First-principles data

When TaNa3SeS3 (Cm) is calculated with HISS, the alloy formation enthalpy from the I-42m parent compounds Na3TaS4 and Na3TaSe4 is 0.150 meV per atom.